DFT results

formula & space group & case & functional & remark & defect formation enthalpy ΔH_f [eV] \\
\hline
Ge5Si2 & Cm & neutral Ge vacancy (site 7 of 10), 42-atom cell, Ge-rich & LDA & doubtful: it includes the strain energy of another functional's geometry & 2.79 \\
Al2In3N3As2 & Cm & V_N⁰ (site 2 of 3), 30-atom supercell, elemental reference states & PET-OMat-S (machine-learned potential) & - & 1.65 \\
Al2GaCuRh2Hf3 & Cm & V_Hf⁰ (site 2 of 2), 27-atom supercell, elemental reference states & PET-OMat-S (machine-learned potential) & - & 2.87 \\
Rh3Ti2Mg & P4/mmm & V_Mg⁰, 24-atom supercell, elemental reference states & r²SCAN+SOC & - & 2.22 \\
Zn7MgS7Se & P3m1 & V_Zn⁰ (site 2 of 7), 48-atom supercell, elemental reference states & r²SCAN+rVV10 & - & 4.40 \\
ordered In0.5Ga0.5N & Cc & V_Ga⁰ (site 2 of 2), 32-atom supercell, elemental reference states & r²SCAN & - & 7.39 \\
CuBaN & P4_2/mmc & V_Ba⁰, 24-atom supercell, elemental reference states & HSE & doubtful: it includes the strain energy of another functional's geometry & 4.49 \\
Nb4FeP & P4/mcc & neutral Nb-on-Fe antisite, 24-atom cell, from the pure elements & r²SCAN & - & 2.16 \\
Zn2Cd3S3Se2 & Imm2 & V_Cd⁰ (next to 2 S and 2 Se), 30-atom supercell, elemental reference states & r²SCAN+rVV10+SOC & doubtful: it includes the strain energy of another functional's geometry & 3.55 \\
Na3Ba3PBi2 & P31m & neutral F interstitial, 27-atom cell, from the pure elements & HSE & doubtful: it includes the strain energy of another functional's geometry & -3.86 \\
TiHf4S4Se6 & P3m1 & Se_i⁰, 45-atom supercell, elemental reference states & rVV10 & - & 1.87 \\
ZnMgSSe & P6_3mc & Mg_Zn⁰, 32-atom supercell, elemental reference states & HSE & doubtful: it includes the strain energy of another functional's geometry & -1.04 \\
Ga7InTe2Se6 & P3m1 & In_i⁰, 48-atom supercell, elemental reference states & HSE06+D3(BJ) & doubtful: it includes the strain energy of another functional's geometry & 1.60 \\
Au7Ca & Fm-3m & V_Au⁰ (next to 10 Au and 2 Ca), Au-rich limit, 32-atom supercell & HSE & doubtful: it includes the strain energy of another functional's geometry & 0.47 \\
Zr6RhAs2 & P31m & neutral As-on-Zr antisite (14-fold site), 27-atom cell, from the pure elements & MACE-MPA-0 (machine-learned potential) & - & 0.28 \\
Pd2Nb3 & I4/mmm & B_i⁰, Pd-rich limit, 25-atom supercell & HSE & doubtful: it includes the strain energy of another functional's geometry & 0.36 \\